Computed values

Task: estimate the ωB97M-V/SMD//B3LYP-D4 result for wet-chemical scission of the zirconium silicate model compound Zr(OSiH3)2(OH)–OSiH3 at its Zr–O bond by aqueous H2O2 along a pathway that conserves the O–O bond (3 further explicit waters, etchant at 1 mol/L, a path on which the metal first binds the new group) (remark: this method missed its lab check; includes the metal's uptake of water; the metal may hold too few waters; forms with a further bridge, which can be much lower, were left out).
Answer: ΔG_RC relative to isolated reactants (T = 25 °C) -26.1 kJ/mol, Gibbs free energy change at 25 °C from the separated reactants to transition state 1 (Zr-O bond-forming step) 4.1 kJ/mol, relative Gibbs energy of intermediate 1 (bond intact, new group other than H2O on the metal center, 25 °C, separated reactants = 0) -18.7 kJ/mol, Gibbs energy ΔG at 25 °C of transition state 2 (2 hydrogen transfers) referenced to infinitely separated reactants 6.2 kJ/mol, relative free energy of the bond-intact second intermediate bearing a new non-aqua ligand on the metal (25 °C, sum of isolated reactants set to zero) -18.2 kJ/mol and free energy of the third transition state (2 hydrogen transfers) relative to the isolated reactants at 25 °C -10.0 kJ/mol

Task: estimate the ωB97M-V/SMD//B3LYP-D4 result for Si–O bond cleavage in Si(OH)3-OSiH3 (a cluster model of SiO2) by H3PO4 in aqueous solution (2 further explicit waters, etchant at 1 mol/L, associative path) (remark: this method missed its lab check).
Answer: ΔG_RC relative to isolated reactants (T = 25 °C) 16.2 kJ/mol, ΔG for forming the first intermediate, an adduct, from the separate reactants at 25 °C 37.2 kJ/mol, G_rel of the 2nd TS (H transfer, 25 °C, reference: reactants at infinite separation) 64.4 kJ/mol, ΔG(separated reactants → Si-O cleavage TS3) at 25 °C 59.0 kJ/mol and G_rel of the product complex (25 °C, reference: infinitely separated reactants) 22.0 kJ/mol

Task: estimate the r²SCAN-D4/SMD//B3LYP-D4 result for OH⁻ attack on an In(OH)2(H2O)-AsH2 cluster representing InAs with In–As bond rupture in aqueous medium (1 further explicit water, etchant at 1 mol/L, hydrolysis) (remark: this method missed its lab check; includes the metal's uptake of water; the metal may hold too few waters; with so few waters the separated reactants lie too high, so the etchant seems too reactive).
Answer: ΔG_RC relative to isolated reactants (T = 25 °C) -56.2 kJ/mol, G_rel(TS1), separated-reactant reference, In–As cleavage, 25 °C 48.6 kJ/mol, Gibbs energy of the intermediate relative to the separated reactants, with the bond broken and no new group other than water on the metal, 25 °C 41.2 kJ/mol, G_rel of the 2nd TS (H transfer, 25 °C, reference: reactants at infinite separation) 41.9 kJ/mol and G_rel of the product complex (25 °C, reference: infinitely separated reactants) -5.8 kJ/mol

Task: estimate the ωB97M-V/SMD//B3LYP-D4 result for the aqueous cleavage of the Ge-Ge bond of Ge(OGeH3)3-GeH3 (a cluster model of germanium under its native oxide) by F⁻ (3 further explicit waters, etchant at 1 mol/L, associative path) (remark: this method missed its lab check).
Answer: ΔG_RC relative to isolated reactants (T = 25 °C) 32.4 kJ/mol, Gibbs free energy change at 25 °C from the separated reactants to transition state 1 (Ge-F bond-forming step) 43.4 kJ/mol, ΔG for forming the first intermediate, an adduct, from the separate reactants at 25 °C 34.7 kJ/mol, ΔG(IM2) relative to isolated reactants (bond cleaved, new group on central atom, T = 25 °C) 123.8 kJ/mol, relative free energy ΔG of the bond-cleaved intermediate Int3 bearing a new group on the centre at 25 °C (separated reactants taken as zero) 111.7 kJ/mol and ΔG(TS4) vs. separated reactants (H transfer, 25 °C) 119.7 kJ/mol